DFT results

Nb4CN3 (space group Cmmm) was studied in DFT-PBEsol, where its average DOS within approximately ±0.2 eV of the Fermi level equals 0.399 states/eV per atom.